First-principles data

orthorhombic InAlN2 (indium aluminum nitride) (space group Pna2_1) by HSE06 with spin-orbit coupling where it matters, at 300 K -> density-of-states mass of the electrons in HSE06 0.23 mₑ